Compound; Symmetry; System; Theory; Remark; Result
CaScAu4; -; film, in (110) orientation,, thickness of about 10 Å, with substitution of the outermost Au by Ag; HISS; -; density of states N(E) averaged over approximately EF ± 0.2 eV 0.441 states/eV per atom
IrRh2Co4; C2/m; (100) surface, 12.7 Å film; LDA; -; "density of states N(E) averaged over approximately EF ± 0.2 eV 1.636 states/eV per atom; spin polarisation near the Fermi level -13.02 %; largest local magnetic moment (spin contribution) 1.758 μ_B"
Cr3C2(0001) surface; R-3c; 9.1 Å thin film; SG4; -; density of states N(E) averaged over approximately EF ± 0.2 eV 0.845 states/eV per atom
Hf2TiGe2(101) surface; P4/mbm; 9.8 Å thin film; HISS; -; density of states N(E) averaged over approximately EF ± 0.2 eV 0.551 states/eV per atom
Ba2PtAl; R3m; -; WC; doubtful: it relaxed to a cell whose proportions differ from the given one's by over 8%; "density of states N(E) averaged over approximately EF ± 0.2 eV 0.932 states/eV per atom; mean carrier speed at the Fermi energy 2.946 10⁵ m/s"
VTiSi4; F222; -; GGA-PBEsol; -; density of states N(E) averaged over approximately EF ± 0.2 eV 0.337 states/eV per atom
Zr3Au3Cu2(10-10) surface; P-62m; 5.9 Å thin film; r2SCAN+D3(BJ)-ATM; -; density of states N(E) averaged over approximately EF ± 0.2 eV 1.258 states/eV per atom
Rb2NbCl6(111) surface; Fm-3m; 23.0 Å thin film; r2SCAN+SOC; -; density of states N(E) averaged over approximately EF ± 0.2 eV 1.148 states/eV per atom